Within r2SCAN+rVV10, GaSiAsS (space group P3m1) (remark: without LO-TO splitting) is found to have a highest zone-center phonon frequency of 459 cm⁻¹.

CoAuS2 (space group R-3m) was studied in r2SCAN meta-GGA (remark: without LO-TO splitting), where its highest zone-center phonon frequency equals 439 cm⁻¹.

Within r2SCAN+rVV10, SrAg2SnSe3S (space group P1) (remark: without LO-TO splitting) is found to have a highest zone-center phonon frequency of 340 cm⁻¹.

Within r2SCAN meta-GGA, NaSmS2 (sodium samarium sulfide) (space group R-3m) (remark: without LO-TO splitting) is found to have a highest zone-center phonon frequency of 270 cm⁻¹.

SrHfGeO5 (space group C2/c) was studied in r2SCAN meta-GGA (remark: without LO-TO splitting), where its highest zone-center phonon frequency equals 870 cm⁻¹.

delta-GaSe (space group P63mc) was studied in r2SCAN+rVV10 (remark: without LO-TO splitting), where its highest zone-center phonon frequency equals 310 cm⁻¹. Experimentally, GaSe (ε, P-6m2) has a highest zone-centre phonon of 307.8 cm⁻¹ (single crystal, 298 K, A1', highest Raman-active mode, Raman scattering).

Within r2SCAN meta-GGA, YSbO4 (space group C2/c) (remark: without LO-TO splitting) is found to have a highest zone-center phonon frequency of 744 cm⁻¹.

MgPtAu2O4 (magnesium platinum gold oxide) (space group P2/m) was studied in r2SCAN meta-GGA (remark: without LO-TO splitting), where its highest zone-center phonon frequency equals 649 cm⁻¹.